First-principles data

[DD-r2SCAN] monoclinic HfO2 [P21/c], Al on Hf's site next to interstitial H, net spin 1 μB at charge -1 and 0 μB at charge -2, in a metastable form at charge -2 (remark: one charge is never the lowest (negative U); a lower electronic state was found; depends on the cell's size; such values missed their lab check): vertical absorption energy for exciting an electron from the defect at charge -2 to the conduction band = 1.15 eV